First-principles data

formula & space group & method & elastic constant C13 [GPa] & elastic constant C33 [GPa] & elastic constant C44 [GPa] & largest spin moment on one atom [μB] & Poisson's ratio (Hill average) & longitudinal speed of sound in a polycrystal [km/s] \\
\hline
CrTi2ZrN4 & R3m & r2SCAN & 173.2 & 451.1 & 198.3 & 2.398 & 0.230 & 9.096 \\
Ni5Al & P-62m & PBEsol & 127.2 & 384.9 & 70.11 & 0.210 & 0.327 & 6.242 \\